According to r2SCAN meta-GGA, Ga substituting for Cu in delafossite LaCuO2 [R-3m] (1 in 8) has a lattice parameter along the a axis of 3.852 angstrom, a c of 16.79 angstrom, a mean distance between the dopant and its 2 nearest neighbours of 1.895 angstrom and a per-atom volume change ΔV/V0 of -0.723 %.
According to rev-vdW-DF2, orthorhombic PbSn3Te4 [Cmmm] has a computed HOMO-LUMO gap of 0.000 eV.
According to HSE06 hybrid DFT, As replacing Si (site 2 of 5) in hexagonal GeSi5 [P-6m2] (1 out of 40) (remark: doubtful) has a computed largest energy gap near the Fermi level of 0.296 eV, a total spin moment per cell of 0.500 Bohr magnetons and a largest local magnetic moment (spin contribution) of 0.005 Bohr magnetons.
According to vdW-DF, the (10-10) surface of rhombohedral IrNi [R-3m] (4.6 Å slab) has a DOS near EF (about ±0.2 eV) of 1.992 states/eV per atom.
According to r2SCAN meta-GGA, rhombohedral Ti5V8 [R-3m] has a DOS near EF (about ±0.4 eV) of 1.640 states/eV per atom.
At the MS1 level, monoclinic Co3Ni2V [C2/m] (remark: doubtful: it includes the strain energy of another functional's geometry) shows an E_f of -0.15 eV/atom.
At the HSE12s level, Ba2IrPt3Ge4 [P-4m2] shows a DOS near EF (about ±0.4 eV) of 0.449 states/eV per atom.
At the r2SCAN meta-GGA level, the (001) surface of orthorhombic Co3FeGe [Cmcm] (7.9 Å slab) shows a DOS near EF (about ±0.2 eV) of 0.568 states/eV per atom, a spin polarisation of the electronic states near the Fermi level of -32.13 % and a largest local magnetic moment (spin contribution) of 3.204 Bohr magnetons.
At the PET-MAD-S 1.6 (machine-learned potential) level, neutral In on the Al site (site 2 of 3) in tetragonal Al4AuBa2In3 [P-4m2] (relative to the pure elements, supercell of 30 atoms) shows a defect formation energy of -0.27 eV.
According to DFT (PBEsol), tetragonal FeMnSn4 [I422] has a V/N of 18.4 Å3/atom.
At the r2SCAN meta-GGA level, a (110) film of ZrO2 (about 7 Å thick, with W for the outermost Zr) shows an EA of 4.45 eV.
At the DFT (PBEsol) level, the (110) surface of tetragonal Ru4TaTi3 [P4/mmm] (10.9 Å slab) shows a workfunction of 4.63 eV.
At the PBEsol+DMFT level, tetragonal AlRh2Sc3 [P4/mmm] shows a computed energy band gap of 0.00 eV.
At the r2SCAN meta-GGA level, triclinic Co3FeIn4Ti8 [P1] shows a computed energy band gap of 0.00 eV.
At the DFT (PBEsol) level, Ge replacing Si in cubic IrSiSr [P213] (1 out of 8) shows a DOS near EF (about ±0.4 eV) of 0.589 states/eV per atom.
At the DFT (PBEsol) level, cubic Ca4Po3Te [Pm-3m] (remark: doubtful) shows a static relative permittivity of 13.4.
At the HSE06 hybrid DFT level, a (110) film of WNi2 (about 11 Å thick ({111} on the underlying cubic axes)) shows a DOS near EF (about ±0.2 eV) of 0.444 states/eV per atom.
At the SevenNet-l3i5 (machine-learned potential) level, cubic PbS4Zn3 [Pm-3m] shows a V/N of 19.6 Å3/atom.
According to HISS, the (11-20) surface of trigonal BaO6PtTe [P312] (10.5 Å slab) (remark: doubtful: the cells may differ in a second way, such as a distortion that only some of them made, so their differences needn't come from the stated change) has a computed energy band gap of 3.30 eV.
At the r2SCAN meta-GGA level, Pt substituting for Cu in Cu2O [Pn-3m] (1 in 16) shows a ΔE_sub of 0.86 eV.
At the DFT-LDA level, hexagonal Al5Mn [P6322] shows a DOS near EF (about ±0.4 eV) of 0.422 states/eV per atom.
At the sX-LDA level, the (100) surface of orthorhombic Cd2SeTe2Zn [Cmc21] (13.2 Å slab) shows an ionization potential (IP) of 6.05 eV.
At the PBEsol+DMFT level, the (110) surface of monoclinic C3O2Ti6 [C2/m] (4.3 Å slab) shows a largest screened d-shell local moment in the paramagnetic phase of 0.148 Bohr magnetons, a max. d-shell μ_inst of 1.544 Bohr magnetons and a quasiparticle mass enhancement of 1.156.
At the HSE06 hybrid DFT level, tetragonal In2NTiZn [P4/mmm] shows a DOS near EF (about ±0.4 eV) of 0.519 states/eV per atom.
At the DFT-LDA level, the (10-10) surface of Y3IrPd2Al3 [P-62m] (6.0 Å film) shows a workfunction of 2.71 eV.
According to rev-vdW-DF2, the (001) surface of orthorhombic Ir5Rh4 [Immm] (11.4 Å slab) has a DOS near EF (about ±0.2 eV) of 1.194 states/eV per atom.
At the DFT (PBEsol) level, the (11-20) surface of hexagonal AlCuTi [P-6m2] (10.5 Å slab) shows a DOS near EF (about ±0.2 eV) of 0.992 states/eV per atom.
At the DFT (PBEsol) level, Fe replacing Cu in cubic copper aluminate (CuAl2O4) [Fd-3m] (1 out of 4) shows a largest local magnetic moment (spin contribution) of 3.713 Bohr magnetons.
At the r2SCAN meta-GGA level, tetragonal B2FeNb2 [P4/mbm] shows a DOS near EF (about ±0.4 eV) of 0.385 states/eV per atom, a spin polarisation of the electronic states near the Fermi level of 16.13 % and a largest local magnetic moment (spin contribution) of 2.149 Bohr magnetons.
At the HSEsol level, a neutral O vacancy (site 2 of 3) in Sr2Zn3O5 [Immm] (50-atom cell) shows a computed largest energy gap near the Fermi level of 1.047 eV and a computed HOMO-LUMO gap of 1.047 eV.
According to r²SCAN+SOC, the (11-20) surface of rhombohedral AsSc2Se [R-3m] (5.7 Å slab) (remark: doubtful: it includes the strain energy of another functional's geometry) has a surface energy γ of 1.27 J/m^2.
According to DFT (PBEsol), tetragonal Ba2O4Ta [I4/mmm] has a min. optical phonon freq. at Γ (imag. as negative) of 92.32 1/cm.